{"formula": "C2H4(a) → CH2CH(a) + H(a) on the Rh(211) facet", "xc": "r²SCAN+rVV10//rev-vdW-DF2", "remark": "the same calculation in rev-vdW-DF2 missed its lab check; the slab's lower magnetic state isn't used", "energy barrier for the surface reaction from the adsorbed initial state [eV]": 0.44, "apparent activation energy relative to the gas-phase reactant [eV]": -1.43}